Simulation summary

ordered Cd$_{0.4}$Hg$_{0.6}$Te (space group Cm, no. 8), point defect $\mathrm{Cd_{Hg}}^{0}$ (site 2 of 2), 30-atom cell by r²SCAN → mean outward shift of the defect site's first shell of neighbours -0.007 Å, largest shift of a host atom 0.008 Å
Hf$_{7}$C$_{3}$ (space group R$\bar{3}$m, no. 166), point defect $\mathrm{V_{Hf}}^{0}$ (site 1 of 4), 30-atom cell by r²SCAN → mean outward shift of the defect site's first shell of neighbours 0.003 Å, largest shift of a host atom 0.039 Å
HfTa$_{3}$C$_{4}$ (space group Cmmm, no. 65), point defect $\mathrm{Ta_{Hf}}^{0}$, 32-atom cell by r²SCAN → mean outward shift of the defect site's first shell of neighbours -0.027 Å, largest shift of a host atom 0.030 Å
MgPd$_{2}$Cu (space group P4/mmm, no. 123), point defect $\mathrm{V_{Mg}}^{0}$, 32-atom cell by r²SCAN → mean outward shift of the defect site's first shell of neighbours -0.045 Å, largest shift of a host atom 0.084 Å
Ca$_{6}$AgGa$_{5}$ (space group Cmmm, no. 65), point defect $\mathrm{V_{Ca}}^{0}$ (next to 2 Ag and 6 Ga), 36-atom cell by r²SCAN → mean outward shift of the defect site's first shell of neighbours -0.699 Å, largest shift of a host atom 2.498 Å
Sr$_{2}$AuIn$_{3}$ (space group Cm, no. 8), point defect $\mathrm{V_{In}}^{0}$ (site 2 of 3), 24-atom cell by r²SCAN → mean outward shift of the defect site's first shell of neighbours 0.046 Å, largest shift of a host atom 0.231 Å
TiPd$_{8}$ (space group I4/mmm, no. 139), point defect $\mathrm{V_{Pd}}^{0}$ (next to 10 Pd and 2 Ti), 27-atom cell by r²SCAN → mean outward shift of the defect site's first shell of neighbours -0.043 Å, largest shift of a host atom 0.103 Å
La8GeSe7 (space group I4/mmm), neutral Ge-on-Se antisite (site 1 of 3), 32-atom cell by r²SCAN → mean outward shift of the defect site's first shell of neighbours -0.057 Å, largest shift of a host atom 0.057 Å